We ran HSE06 hybrid DFT on CuAgBaSiTe4 in P31 (temperature: 400) and found that its κph at 400 K along the most thermally conductive direction, from the BTE at the HSE06 level is 0.47 W/m-K, its isotopically pure mean κL at 400 K (HSE06, BTE) is 0.46 W/m-K, its relative contribution of four-phonon processes to the scattering of heat-carrying modes at 400 K, from the Boltzmann transport equation with HSE06 is 14.9 %, its phonon mean-free-path at a normalised accumulated thermal conductivity of 0.5 at 400 K (Peierls–Boltzmann equation, HSE06) is 24.7 nm, its lattice thermal conductivity κa at 400 K (Boltzmann transport, HSE06 hybrid functional) is 0.47 W/m-K and its κph,b (400 K, HSE06 BTE) is 0.47 W/m-K.